Simulation summary

Formula; System; Theory; Remark; Result
beta-Ga2O3 (010) (clean surface); "surface Ga atom (bonded to 3 O, and to O of the adsorbate; level with the adsorbate-free surface's top heavy atom; one of 2 alike) beside reacted H2O2 (split into O2 (on Ga) and 2 × H (on O)), coverage = 0.73/nm2"; r2SCAN on r2SCAN+rVV10 geometries; "the surface is metastable, as it has a lower form; other products may be lower"; "Ga Bader charge (ground state) 1.88 e; Bader charge on core-ionised Ga, counting the hole's positive charge 2.24 e"
AlN; Ga_Al–S_N pair, charge +1, atom: Ga with 3 N at 1.90 to 1.91 Å and 1 S at 2.23 Å, part of the defect; DFT (r2SCAN); -; net Bader charge on Ga in the ground state 1.53 e